Zr<sub>7</sub>Sn<sub>16</sub>TcO<sub>48</sub> [No. 162] by r2SCAN meta-GGA => theoretical density 6.47 g/cc, energy above the lowest-energy combination of other phases 108 meV atom⁻¹, energy of cohesion 5.56 eV/atom
Mo<sub>6</sub>Ni<sub>16</sub>Ge<sub>7</sub> [No. 225] by r2SCAN meta-GGA => magnetization M 0.00 μB per atom
Mg<sub>3</sub>Sc<sub>4</sub>N<sub>6</sub> [No. 166] by HSE06 hybrid DFT => calculated minimum direct band gap 2.01 eV
NdCdAsO [P4/nmm] by HSE06 hybrid DFT (remark: 4f levels left out) => calculated band gap 1.68 eV
Hf<sub>2</sub>BN [No. 160] by r2SCAN meta-GGA => calculated band gap 0.00 eV
MgRuS₂ [P3̄m1] by r2SCAN meta-GGA => atomic volume 16.1 Å³/atom
Na<sub>6</sub>(BO<sub>4</sub>)(BO<sub>3</sub>) [No. 2], (110) surface by r2SCAN meta-GGA (remark: perhaps lowered by a distortion) => γ<sub>surf</sub> 0.49 J m-2
Re₃TcGa₂Al₂Si₄ [P4mm], (100) slab by r2SCAN meta-GGA => γ<sub>surf</sub> 2.54 J m-2
Co<sub>3</sub>ZnSn<sub>2</sub> [No. 191] by r2SCAN meta-GGA => theoretical density 8.02 g/cc, energy above the lowest-energy combination of other phases 109 meV atom⁻¹, energy of cohesion 3.61 eV/atom, DOS at E<sub>F</sub> 0.50 per eV per atom
Ni<sub>3</sub>Ga<sub>2</sub>Ge [No. 194] by r2SCAN meta-GGA => calculated band gap 0.00 eV
KSi<sub>3</sub>As<sub>3</sub> [No. 55] by r2SCAN meta-GGA => theoretical density 3.23 g/cc, energy above the lowest-energy combination of other phases -53 meV atom⁻¹, energy of cohesion 3.69 eV/atom
Hg2InGa [I-42d] by r2SCAN+rVV10 => theoretical density 10.35 g/cc, energy above the lowest-energy combination of other phases 82 meV atom⁻¹, energy of cohesion 1.72 eV/atom, DOS at E<sub>F</sub> 0.37 per eV per atom